Computed values

Compound  Case  Theory  Remark  IAO partial charge on Ge in the ground state [e]
pseudomorphic Si0.5Ge0.5 on Si(001)  Ge atom (bonded to 2 Si at 2.42 Å and 1 Ge at 2.52 Å; 2.1 Å from the defect's centre; 0.8 Å into the Si0.5Ge0.5 from the interface) at a Ge vacancy (charge -1; spin moment 1 μB; 2.1 Å into the Si0.5Ge0.5 from the interface) in a stack  HSE06  one small model of the interface  -0.18